First-principles data

Calculations on an N atom (in C4H13HfN2O; bonded to 2 C and Hf) of the adsorbed product of the step O-Hf(NMe2)3* + H2O → O-Hf(NMe2)2(OH)* + HNMe2 (earlier: Hf(NMe2)4 binds at O-H and loses NMe2 as HNMe2) on amorphous HfO2 with 6.7 OH per nm² (coverage 0.84 per nm²) with r2SCAN ΔSCF on r2SCAN+rVV10 geometries (remark: not checked against measurements; one small patch, and a learned potential made the glass; the product may have lower forms) yield a N 1s BE shift from N attached to 2 C and one Hf in TDMAHf vapor of -0.58 eV, an initial-state N 1s CLS vs N bonded to 2 C and Hf in Hf(NMe2)4(g) of 0.16 eV and a screening contribution ΔE<sub>scr</sub> to the N 1s XPS shift from N with 2 C and one Hf as nearest neighbours in Hf(NMe2)4 vapour of -0.74 eV.

Calculations on one He atom in amorphous SnO2 (at one cell's lowest site, centred 1.52 Å from the nearest atom of the undisturbed glass, closest contact He to O 2.33 Å, at rest) with r2SCAN+rVV10 (remark: a learned potential made the glass; bonds of the glass change) yield a largest harmonic wavenumber of the guest species with the host immobilized of 460 1/cm, a 2nd highest harmonic frequency from the guest-only partial Hessian of 270 1/cm and a 3rd highest harmonic normal-mode frequency of the gas species with the glass network fixed of 210 1/cm.

With DFT (r2SCAN), we obtain for a free-standing 0.43 nm thick (10-10) film of Cu<sub>2</sub>Al<sub>3</sub> [No. 164] (atomic layers: 4, termination: Al on both faces) (remark: this method missed its lab check on elements' work functions) a workfunction ϕ of 4.35 eV.

With RPBE//rev-vdW-DF2, we obtain for the reaction SiCl3I* → SiCl2I* + Cl* on Co/Si-terminated CoSi2(110) (remark: a lower path, on which other bonds change too, may exist) a transition-state energy referenced to the vapor-phase reactant of 1.26 eV.

Calculations on an O atom (bonded to 2 In and 2 Zn; 3.74 Å from the defect) at interstitial H (charge +1; as a hydroxyl; nearest metals In at 2.5 Å, In at 2.6 Å, Zn at 2.7 Å, In at 2.8 Å and Zn at 2.9 Å) in amorphous In-Zn-O with In:Zn = 2:1 with DFT (r2SCAN) (remark: not checked against measurements; a learned potential made the glass; without the cell's charged background, about 0.2 eV higher per unit of positive charge; with the core hole its sign may differ) yield an O 1s binding energy shift without final-state effects, relative to the O average in the defect-free film of 0.26 eV and an initial-state oxygen 1s core-electron binding energy minus that of the same atom without the defect of 0.12 eV.

With PBEsol on rescaled r2SCAN geometries, we obtain for a free-standing 2.33 nm thick (110) film of OsAl [No. 221] (11 atomic layers thick, [1-10] transport direction, T = 300 K) (remark: not checked against measurements) a ballistic electrical conductance per unit width with a rigid -0.2 eV shift of the Fermi level of 29.2 G₀/nm, a ballistic electrical conductance per unit width with a rigid -0.1 eV shift of the Fermi level of 28.7 G₀/nm, a ballistic electrical conductance per unit width with a rigid +0.1 eV shift of the Fermi level of 27.9 G₀/nm and a ballistic electrical conductance per unit width with a rigid +0.2 eV shift of the Fermi level of 26.0 G₀/nm.

With hybrid DFT (HSE06), we obtain for interstitial O near the SiO<sub>2</sub>/Si<sub>0.75</sub>Ge<sub>0.25</sub>(001) interface, with the Si<sub>0.75</sub>Ge<sub>0.25</sub> strained to Si (located 1.9 Å inside the amorphous SiO<sub>2</sub> layer from interface 1, coordinated by 1 Ge + 2 Si at charge +1 and by 2 Si at charge -2) (remark: one site in one model; one charge is only metastable; its depth differs with its charge; this method missed its lab check) a +1/0 trap level above the Si<sub>0.75</sub>Ge<sub>0.25</sub> valence band edge of -1.58 eV, a (+1/0) charge transition level below the CBM of Si<sub>0.75</sub>Ge<sub>0.25</sub> of 2.49 eV, a (+1/0) charge transition level above the VBM of amorphous SiO<sub>2</sub> of 2.28 eV and a trap depth below the conduction band of amorphous SiO<sub>2</sub>, +1/0 transition of 5.19 eV.

Calculations on an O atom (bonded to 1 In and 2 Ga; 3.50 Å from the defect) at interstitial H (charge -1; as H on metal; nearest metals Ga at 1.7 Å, Zn at 1.7 Å, Ga at 2.4 Å, In at 2.9 Å and In at 2.9 Å) in amorphous InGaZnO_x (In/Ga/Zn molar ratio 3/2/1) with HSE06 on r2SCAN geometries (remark: such values missed their lab check; a learned potential made the glass; usually not the lowest form at this charge) yield a ¹⁷O quadrupole coupling constant (C_Q) of 4.65 MHz.

With r2SCAN+rVV10, we obtain for Ti_2 adsorbed on the (2×1) O/Mo(110) surface with 0.50 ML O in triply coordinated sites (lowest-energy structure found, surface reactions included) (remark: it reacts with the surface, and a lower structure may well be missing) a shortest Ti-Ti distance in the cluster of 2.86 angstrom, a shortest bond length to surface O of 1.83 angstrom, a cluster charge by Bader (QTAIM) partitioning of 3.21 e, a Hirshfeld net spin population N↑ − N↓ of the cluster of 0.3 μ_B and an adhesion energy relative to the free cluster frozen in its supported geometry (positive = bound) of 10.55 eV.

With LC-ωPBE-D3(BJ)/SMD//B3LYP-D4 with no outer waters, we obtain for the aqueous conversion of [V(C6H4O2)(H2O)4]⁺ (octahedral, triplet, ligand bound by 2 phenolic O) to [V(C6H5O2)(OH)(H2O)4]⁺ (octahedral, triplet, ligand bound by 1 phenolic O, protonated at phenolic O) (balanced by liquid water; ligand, in any protonation state: catecholate) (remark: not checked against measurements) a standard Gibbs free energy change at 25 °C of 23.7 kJ/mol.

Calculations on the silicon nitride wet-etch step in which aqueous HF with HCl breaks the Si-N bond of the model cluster Si(NHSiH<sub>3</sub>)F<sub>2</sub>-NHSiH<sub>3</sub> (associative route in 1 M pre-associated etchant with 3 extra explicit solvent waters) with B3LYP-D4/C-PCM (remark: this method missed its lab check; ωB97M-V's Si-N barriers are far below those from measured etch rates) yield a G(top) − G(bottom) at 25 °C for the two points that set the ωB97M-V barrier of 52.5 kJ/mol.

With RPBE-D3//r2SCAN+rVV10, we obtain for SF6 adsorbed on hydroxylated bixbyite Y2O3(111), with 3.1 bridging OH per nm² (coverage 0.52 per nm², reacted: split into SF3 (unbound) and 3 × F (on Y), 3 S-F bonds opened) (remark: not checked against measurements; other products may be lower) an adsorption energy of the reacted state relative to the gas-phase molecule (negative if exothermic) of -1.20 eV.

Calculations on the (V<sub>O</sub>–C<sub>Al</sub>) defect complex in alpha-Al<sub>2</sub>O<sub>3</sub> [No. 167] (μ<sub>tot</sub>(q = +1) = 0 μB, μ<sub>tot</sub>(q = 0) = 1 μB, q = 0 in a metastable atomic configuration) with HSE06 + one-dimensional multiphonon theory (remark: one charge is never the lowest (negative U); from an extrapolated curve; other routes probably dominate; depends on where the coupling is taken; such values missed their lab check badly, and real capture can be far faster) yield an electron trapping cross-section at 300 K, direct multiphonon mechanism, trap charge +1 before capture of 2.7e-18 cm², an electron trapping cross-section at 150 K, direct multiphonon mechanism, trap charge +1 before capture of 3.7e-18 cm², an electron trapping cross-section at 450 K, direct multiphonon mechanism, trap charge +1 before capture of 3.9e-18 cm², a direct multiphonon electron capture coefficient at 300 K for the defect in charge state +1 of 5.2e-11 cm³/s and an E<sub>a</sub> of the electron capture cross section around 300 K, defect initially in charge state +1 of 0.01 eV.

With ωB97M-V//ωB97X-D3(BJ), we obtain for the gas-phase dissociation SiI(NMe2)⁺ → SiI + NMe2⁺ (rearranged) (remark: not checked against measurements) a dissociation energy (T = 0 K) of 1.42 eV.

With binary-encounter-Bethe (BEB) theory on G0W0 levels//ωB97X-D3(BJ), we obtain for gaseous Ni(OH)(dmap) (name: (1-dimethylamino-2-propoxo)(hydroxo)nickel) (remark: not checked against measurements) a maximum of the total ionization cross section σ<sub>ion</sub>(E) for electron collisions of 23.5 Å² and a position of the maximum in the electron ionisation cross-section of 88 eV.

With RPBE ΔSCF on r2SCAN+rVV10 geometries, we obtain for an N atom (bonded to 2 C and Si, and to Cu of the surface) of intact adsorbed SiH2(NMe2)2 on bare Cu(111) (coverage 1.14 per nm²) (remark: its lab check passed, but had no case like this) a binding energy of the N 1s photoemission line (zero at the Fermi level, calibrated using one measured line) of 398.94 eV.